Lu3AsSe3 (R3m) | PET-OMat-S (machine-learned potential) | V/N: 24.1 Å3/atom
WNbO4 (P-6m2), -2% biaxial strain parallel to (0001) | PBE+D3(BJ) | V/N: 11.5 Å3/atom
Sc2InN3 (C2/m), C2/m ordered phase, 50% dissimilar pairs | PET-OMat-S+D3(BJ) (machine-learned potential) | V/N: 11.7 Å3/atom
MoRe2Se4 (P1) | DFT-PBEsol | V/N: 20.7 Å3/atom
In2Al2O3S3 (R3) | MACE-MPA-0 (machine-learned potential) | V/N: 14.6 Å3/atom
HfWSi4 (Amm2) | SCAN | V/N: 14.8 Å3/atom
ordered Ta0.5Nb0.5N (Imm2), +3% biaxial strain parallel to (001) | TPSS | V/N: 11.5 Å3/atom
Tb5NiSb9 (P4/n) | DFT-PBE | V/N: 26.8 Å3/atom